Computed values

According to r²SCAN, Ba6Y2W3O18 [R-3m, no. 166] has a distance to the next valence band of 0.00 eV. According to r²SCAN, AgRhSnS4 [Imma, no. 74] has a distance to the next valence band of 0.16 eV.